r2SCAN meta-GGA gives Ba_{Hf}–Ti_{Hf} in monoclinic hafnium oxide (charge state -2) (remark: such values missed their lab check, which had only other elements) a Hf 4f XPS binding energy shift from the pristine host (initial-state approximation, one atom 3.0 Å away from the defect center) of -0.38 eV.